DFT results

Task: estimate the HSE06 result for oxygen vacancy (V_O) in low-density amorphous InGaZnO<sub>4</sub> (ρ = 5.53 g/cm³) (remark: a learned potential made the glass; not checked against measurements).
Answer: standard deviation across sites of the minimum activation energy for a single vacancy jump, in the +2 charge state 0.36 eV